Calculations on C on O's site next to Mg on Hf's site in HfZrO4 (Pc) (an ordered alloy, in its lowest form at each charge) with HSE06 (remark: not checked against measurements) yield a transition level above valence band (+2/-1) of 3.66 eV, a pressure coefficient of the transition level's height above the valence band (+2/-1) of 3 meV/GPa and a pressure coefficient of the transition level's depth below the conduction band (+2/-1) of 8 meV/GPa.
With r²SCAN with HSE06 band edges, we obtain for interstitial H in ordered In₀.₅Al₀.₅P (P4̄m2) (μ_i = μ_i(pure element) for every species) (remark: a lower state may be missing; not checked against measurements) a formation energy with Fermi level in mid gap of 1.27 eV and a most stable charge with Fermi level in mid gap of 1 e.
Calculations on an O atom (bonded to 1 Ga and 3 Zn at 1.88 to 2.27 Å) in amorphous gallium-zinc oxide (1:1 Ga:Zn) (quenched sample no. 5, free of defects) with LAK on r²SCAN geometries (remark: such values missed their lab check; a learned potential made the glass) yield a quadrupole coupling C_Q of ¹⁷O of -3.57 MHz.
With r2SCAN, we obtain for GaN (F4̄3m) (tensile loading in the [110] direction, uniaxial stress state) a strain energy (at 1% tensile strain) of 1.0 meV/atom, a strain energy (at 2.5% tensile strain) of 6.3 meV/atom, a strain energy (at 5% tensile strain) of 23.7 meV/atom, a strain energy (at 7.5% tensile strain) of 50.7 meV/atom, a strain energy (at 10% tensile strain) of 85.6 meV/atom and a strain energy (at 12.5% tensile strain) of 126.7 meV/atom.
Calculations on a parallel-plate capacitor of wurtzite-type Al₀.₆₇Sc₀.₃₃N(0001) with both W(110) plates grounded (8 cation planes thick, ordered alloy with zigzag chains of the rarer cation, bcc W strained to fit the film, abrupt single-domain model, with 1/3 N added for each outermost cation at its top interface, polarized away from the top interface) with LDA on r²SCAN+rVV10 geometries (remark: not checked against measurements) yield a shift of the top interface's electron barrier from the stoichiometric interface's of 0.21 eV.
Calculations on a C atom (in C2H8N, which has no bond to the surface; bonded to 3 H and N; one of 2 alike) of reacted HNMe2 (turned into C2H8N (with H from the slab, with no bond to the surface)) on α-Al₂O₃ with a hydroxylated (0001) facet carrying terminal OH at 5.1 nm⁻² and bridged OH at 5.1 nm⁻² (coverage 0.73 × 10¹⁴ cm⁻²) with HSE06 ΔSCF on r²SCAN+rVV10 geometries (remark: other products may be lower) yield a core-level C 1s binding energy (from the vacuum level of the adsorbate-free surface, calibrated to one measured line) of 292.65 eV.
With LAK on r²SCAN geometries, we obtain for an O atom (bonded to 4 Zn; 3.36 Å from the defect) at an O vacancy holding one H (charge +1; as H on metal; the missing O was bonded to 1 Ga and 3 Zn; nearest metals Zn at 1.9 Å, Ga at 2.0 Å, Zn at 2.0 Å, Zn at 2.4 Å and Zn at 3.1 Å) in amorphous gallium-zinc oxide (1:5 Ga:Zn) (remark: such values missed their lab check; a learned potential made the glass) a quadrupole coupling C_Q of ¹⁷O of -1.12 MHz.
With r²SCAN+rVV10, we obtain for the band of the symmetric Ta-N stretch of NH bonded to three Ta (mixed with the skeletal bend at NH bonded to three Ta; 11 modes per cell) on θ-TaN(0001), with a full layer of NH in the places of the next N (0.9 nm² cell) (remark: such values missed their lab check in r2SCAN+rVV10; an idealized termination) a harmonic wavenumber (intensity-weighted mean) of 596 cm-1 and a harmonic wavenumber with D in place of H of 556 cm-1.
Calculations on the gas-phase dissociative ionization e⁻ + W(CO)4(py) → W(CO)3(py) + CO⁺ + 2 e⁻ (py: pyridine) with ωB97M-V//ωB97X-D3(BJ) (remark: not checked against measurements) yield a thermochemical threshold energy at 0 K of 15.96 eV.
Calculations on an O atom (in HO2; bonded to H and O; accepting an H bond from O, donating an H bond to O) of the adsorbed product of the step OH* + H2O2 → OOH* + H2O on hydroxylated rutile SnO2(110), with 4.7 terminal OH and 4.7 bridging OH per nm² (coverage 0.78 per nm²) with PBEsol ΔSCF on r²SCAN+rVV10 geometries (remark: not checked against measurements; the product may have lower forms) yield a core-level O 1s binding-energy shift (relative to O bonded to H and O in gaseous H2O2) of -2.52 eV.
Calculations on an ordered monolayer of the thiol C10H5F17S (R-SH → RS* + ½ H2, R = 1H,1H,2H,2H-perfluorodecyl) on unmodified copper (110) (areal density 2.79 nm⁻², 1-molecule supercell) with BEEF-vdW on rev-vdW-DF2 geometries (remark: this kind of calculation missed its lab check; without the metal adatoms that real thiolates bind; such changes were mostly too negative; a thicker slab binds a little more weakly) yield a change in work function on coating of 0.40 eV.
With PBEsol on HSE06 geometries, we obtain for a Ga–Al defect pair (Ga_In–Al_In) in bixbyite In₂O₃ (Ia3̄) (charge +1, spin 1/2, on the In site with 6 O at a mean 2.18 Å and the In site with 6 O at a mean 2.19 Å, about C1 symmetry, nucleus: Ga with 5 O at 1.91 to 2.06 Å, part of the defect, 2.71 Å from the atom with the most spin) (remark: the isotropic part lacks core polarization) an isotropic ⁶⁹Ga hyperfine coupling a of -24.8 MHz and an axial ⁶⁹Ga hyperfine coupling b (A∥ = a + 2b) of -0.45 MHz.
Calculations on a Ru-for-C substitution in Si₂CN₄ (Aea2) (at chemical potentials of 0 eV (Ru) and 0 eV (C) with respect to the elemental reference phases) with r²SCAN with HSE06 band edges (remark: the host itself is unstable; the chemical potentials are unsure; not converged with the cell's size; not checked against measurements) yield a formation energy with Fermi level at valence band top (charge +2) of 2.67 eV, a formation energy with Fermi level at valence band top (charge +1) of 3.02 eV, a formation energy with Fermi level at valence band top (charge 0) of 5.11 eV, a formation energy with Fermi level at valence band top (charge -1) of 7.82 eV, a formation energy with Fermi level at valence band top (charge -2) of 12.07 eV and a formation energy with Fermi level in mid gap of 4.93 eV.
With PBEsol on HSE06 geometries, we obtain for a Co-for-Al substitution in wurtzite AlN (P6₃mc) (charge 0, spin 2, about Cs symmetry, nucleus: Al with 4 N at 1.89 to 1.90 Å, 3.11 Å from the atom with the most spin, mean of 2 alike) (remark: not a gapped ground state in this method; the isotropic part lacks core polarization) an isotropic ²⁷Al hyperfine coupling a of 3.63 MHz and an axial ²⁷Al hyperfine coupling b (A∥ = a + 2b) of 0.73 MHz.
Calculations on one H2O molecule in glassy Nb₂O₅ (lowest-energy interstitial site of one cell, centre 2.34 Å from the nearest pristine host atom, shortest contact with the host H···O 1.72 Å) with r²SCAN on r²SCAN+rVV10 geometries (remark: not checked against measurements; a learned potential made the glass; for the intact gas, which may also react with the glass) yield a solution energy (from the free gas, negative if bound) of -1.08 eV.
With r²SCAN+rVV10//rev-vdW-DF2, we obtain for CH₃OH adsorbed on the (211) surface of rhodium precovered with 1.7 hfac per nm² (1.78 nm² cell, hfac: hexafluoroacetylacetonate) (remark: the same calculation in rev-vdW-DF2 missed its lab check on clean surfaces; the layer has a lower arrangement that the search missed; the search may have missed a lower arrangement of the layer; the slab's lower magnetic state isn't used; the clean surface's cell may differ in width) a change in adsorption energy from the clean surface (positive if weaker) of -0.41 eV.
With a mean-field microkinetic model on optB88-vdW//rev-vdW-DF2 (worse than guessing on published processes), we obtain for thermal atomic layer deposition of Ir by exposing Ir(211) to (η⁵-C₅H₄Et)Ir(η⁴-1,5-C₈H₁₂), O₂ and H₂ in that order (doses: 10 Pa for 2 s then 100 Pa for 10 s then 100 Pa for 10 s, with 5 s purges, cod: 1,5-cyclooctadiene) (remark: this model missed its lab check; every site acts as a step edge in the model; the precursor already loosens a ligand as it lands; the model has no sink for the precursor's carbon, so any that stays limits growth; no sign that the precursor is stable; near this end, the outcome rests on a by-product's vapour pressure, which is very unsure; near this end, etching may be this functional's error) a highest temperature of the ALD window (scanned from 50 to 400 °C) of 375 °C.
With PBEsol ΔSCF on r²SCAN+rVV10 geometries, we obtain for a surface Hf atom (bonded to 4 O and 2 F, and to P of the adsorbate; 1.0 Å below the adsorbate-free surface's top heavy atom) beside intact adsorbed PH3 on fluorinated monoclinic HfO2(001), with 7.6 bridging F per nm² (coverage 0.95 per nm²) (remark: its lab check passed, but had no case like this; one of several forms of this termination; the surface is metastable, as it has a lower form; its calibration, in a metal, may not carry over; less sure for a transition metal in a compound) a core-level Hf 4f7/2 binding energy (from the vacuum level of the adsorbate-free surface, calibrated to one measured line) of 22.17 eV.
Calculations on KTaO₃ (Pm3̄m) (cubic perovskite structure, stretched along [100] with the remaining stresses relaxed to zero) with r2SCAN (remark: past the first instability in r2SCAN) yield a distance between the Ta-O neighbours that the load stretches most (at 1% tensile strain) of 2.015 Å, a distance between the Ta-O neighbours that the load stretches most (at 2.5% tensile strain) of 2.045 Å, a distance between the Ta-O neighbours that the load stretches most (at 5% tensile strain) of 2.095 Å, a distance between the Ta-O neighbours that the load stretches most (at 7.5% tensile strain) of 2.145 Å, a distance between the Ta-O neighbours that the load stretches most (at 10% tensile strain) of 2.195 Å and a distance between the Ta-O neighbours that the load stretches most (at 12.5% tensile strain) of 2.245 Å.
With r2SCAN, we obtain for sphalerite-type Zn₀.₆₇Mg₀.₃₃O with 4.17% Li occupancy of the cation sites and a compensating vacancy fraction of 2.08% on the O sites (σ = 0, single SQS configuration, Zn₃₀Mg₁₆Li₂O₄₇) (remark: not checked against measurements) an energy relative to the wurtzite phase of 33.8 meV per formula unit.
Calculations on perovskite SrZrO3 with 1 Bi for Sr and 1 Li for Sr in 8 formula units (lowest arrangement found, stress-free, space group Pm, pseudocubic axes a ≤ b ≤ c) with LDA (remark: the same calculation in PBEsol on the r2SCAN+rVV10 structure missed its lab check) yield an optical permittivity along a of 4.84, an optical permittivity along b of 4.80 and an optical permittivity along c of 4.89.
With r²SCAN+rVV10, we obtain for the etch step (*N)2SnF2 + HCl(g) → (*N)SnClF2 + *NH (HCl breaking the Sn-N back bond; once the site has reacted with 1 HF; Sn in place of the reacting Si atom; the site also has a dative bond to *NH2) on (0001) surface of β-Si₃N₄ terminated by NH₂ (6.0 nm⁻²) and NH (6.0 nm⁻²) (in-plane cell area of 1.50 nm²) (remark: not checked against measurements; a proton is already shared or passed in the adsorbed state) an adsorption energy before reaction (negative if bound) of -1.19 eV.
Calculations on the etch step (*O)SiF3 + HF(g) → *OH + SiF4(g) (HF breaking the last Si-O back bond, with a neighbouring group of the surface as the proton's relay; once the site has reacted with 2 HF; the site also has a dative bond to *NH2) on a-Si₂N₂O (1.7 NH₂ nm⁻², 3.4 OH nm⁻², 3.4 NH nm⁻²) (at the Si whose 1.77 Å bond ruptures, initially bound to F at 1.64, 1.64 and 1.67 Å, N at 1.74 Å and O at 1.77 Å, lateral cell area 1.18 nm²) with HSE06-D3(BJ)//r²SCAN+rVV10 (remark: r2SCAN+rVV10 missed its lab check on barriers; a higher saddle may lie on the way; its edge-sharing tetrahedra may be unusually reactive; one patch of a glass that a learned potential made; one site of one small amorphous model; other bonds change too; the reference surface relaxed to a lower form; the surface is metastable, as it has a lower form) yield an activation barrier (from the adsorbed state) of 1.44 eV, a transition-state energy (relative to the separated reactants) of 0.71 eV and a reverse barrier (from the adsorbed products) of 1.15 eV.
With PW6B95-D3(BJ)//ωB97X-D3(BJ), we obtain for the product complex of the gas-phase protolysis TaH3I2 + H2 → TaH4I + HI (singlet) (remark: not checked against measurements) an enthalpy at 298 K relative to the separated reactants of 134.6 kJ/mol.